Calculated properties

## rock-salt magnesium oxide, substitutional Al on the Mg site neighboring a H interstitial, charge 0, atom: Mg with 1 H at 1.72 Å and 6 O at 2.04 to 2.60 Å, 1.7 Å from the defect
r2SCAN results
ground-state q_Bader(Mg): 1.66 e
defect-induced change in the Bader charge on magnesium: -0.01 e

## ZnO (zinc oxide) in P63mc, Mg on Zn's site at the I1 stacking fault on (0001), charge 0
r2SCAN results
Bader charge of Mg at the site nearest the fault plane: 1.74 e
d_min(Mg–X) at the site nearest the fault plane, X = any neighboring atom: 1.962 Å
net atomic charge of Mg from Bader analysis, far from the fault: 1.74 e
distance between Mg and its closest neighboring atom, far from the fault: 1.962 Å
ΔV_rel at a site remote from the fault plane: 0.0 Å^3

## one magnesium atom on an unsupported, defect-free monolayer of 1H-WSe2, where it lands
r²SCAN+rVV10 results
net atomic charge of Mg from Bader analysis: 0.43 e
Mg magnetic moment (Hirshfeld): 0.00 μB
net spin moment: 0 μB
shortest Mg–Se distance d_min: 3.15 Å

## low quartz (silica), substitutional Mg on the Si site neighboring substitutional P on the Si site, charge -1, atom: Mg with 4 O at 1.86 to 1.97 Å, part of the defect
r2SCAN results
ground-state q_Bader(Mg): 1.67 e

## interstitial Mg in porous organosilicate glass (SiCOH) (methyl:Si ratio 2:3), charge +2, mean over cells
r2SCAN results
remark: the glass is a bond-switching model
Mg Bader charge, transition-state configuration of migration: 1.78 e
total magnetization at the diffusion saddle point: 0 μB
nearest-neighbor distance of Mg at the transition state of migration: 1.97 Å
distortion energy of the amorphous matrix at the saddle point for migration: 1.98 eV